DFT results

BeHgZnS3 (beryllium mercury zinc sulfide) in Imm2, No. 44 | r²SCAN+SOC | calculated Eg^dir 1.736 eV
TaMo3 intermetallic in P4/mmm, No. 123, neutral Ta antisite on the Mo site (Ta(Mo)) (next to 8 Mo), tantalum-rich, 32 atoms/cell | DFT (PBEsol) | E_form -0.50 eV
CaYRh2 intermetallic in P4/mmm, No. 123, (110)-oriented surface, thickness t = 4.8 Å | r2SCAN meta-GGA | specific surface energy 1.15 J/m²
Ba2SrV2O8 in R-3m | DFT (PBEsol) | volume per atom 15.2 Å³ per atom
CuAl2-type iron digermanide, Pd at the Ge position (Pd(Ge)), 1 of 16 replaced | DFT (PBEsol) | electronic density of states near the Fermi level (within about 0.4 eV) 0.557 states/eV per atom | spin polarisation near the Fermi level -24.27 % | net spin magnetization integrated over the cell 9.461 μB | largest on-site spin moment 1.340 μB
rutile plumbic oxide, (001)-oriented surface, thickness t = 5.1 Å | HSE06 hybrid DFT | calculated Eg^dir 1.693 eV
CsK2CdF5 (cesium potassium cadmium fluoride) in Immm, No. 71, neutral vacancy on the F sublattice (V(F)) (next to 2 Cd), 36-atom simulation cell | DFT (PBEsol) | net spin magnetization integrated over the cell 1 μB | largest on-site spin moment 0.063 μB
WMo3S4Te4 in Pmm2, No. 25, neutral vacancy on the Mo sublattice (V(Mo)) (next to 2 S), 24-atom supercell, referenced to the pure elements | HSE06 hybrid DFT (remark: doubtful: it includes the strain energy of another functional's geometry) | E_form 4.67 eV